Simulation summary

[RPBE-D3//r²SCAN+rVV10] NMe3 adsorbed on α-cristobalite SiO2(101) with 4.9 single silanols per nm², coverage 0.61 per nm², intact (remark: the same calculation in r2SCAN+rVV10 missed its lab check): adsorption energy (negative if bound) = -0.84 eV